HSE06@PBE gives a sheet of In3Se2S [Cm] (1 layer) a calculated energy gap of 2.39 eV.

GGA-PBE gives a sheet of AlF3 a calculated energy gap of 8.39 eV.